Computed values

At the DFT (PBEsol) level, NaRhIrP in No. 63 shows a magnetization M of 0.0 Bohr magnetons per atom. According to DFT (PBEsol), Ta3RuSn2C in No. 227 has a ΔEf of -0.3 eV atom⁻¹. According to r2SCAN meta-GGA, the (101) surface of La23RuO24(O2)12 in Pm has a surface formation energy of 0.8 J/m². At the revTPSS level, ordered Ta0.5Nb0.5Ru3 in No. 225 shows a mean atomic volume of 14 Å³ per atom. At the HSE06 hybrid DFT level, Sr2Mg2As2S in No. 166 shows a theoretical Eg of 2.1 eV. At the r2SCAN meta-GGA level, Hf4TiN4 in No. 87 shows a mean atomic volume of 12 Å³ per atom. According to r2SCAN meta-GGA, Co3Ga4 in No. 38 has a largest site-resolved magnetic moment of 0.74 μB, a spontaneous magnetization of 0.00 T and a magnitude of the spin polarisation of the Fermi-level density of states of 0.00 %. According to r2SCAN+U, double perovskite La2MgSnO6 has a modulus of rigidity of 78 GPa and a Young's modulus of 198 GPa. At the r2SCAN meta-GGA level, ZrFeSi2 in No. 55 shows a density ρ of 5.82 g/cc, a formation energy with respect to competing phases of 38 meV per atom, an atomization energy per atom of 5.53 eV atom⁻¹ and a density of states at the Fermi level of 0.47 per eV per atom. According to r2SCAN+rVV10, KCu2AsS4 in No. 121 has a mean atomic volume of 20 Å³ per atom. According to G0W0 from r2SCAN, before the exciton, scandium sesquisulfide in No. 70 has a one-shot GW bandgap before subtracting the exciton binding energy of 2.50 eV. According to r2SCAN meta-GGA, NiAs-type vanadium phosphide(10-12) surface in No. 194 has a surface formation energy of 1.8 J/m².